Simulation summary

As measured, CaC2 (tetragonal, I4/mmm) has a refractive index of 1.75 (at 589 nm, 298 K). Calculations on rhombohedral calcium dicarbide [R-3m, No. 166] with r2SCAN shifted to the HSE06 gap yield a refractive index at 589 nm (E ⊥ c) of 1.82 and a n (E ∥ c, λ = 589 nm) of 2.24.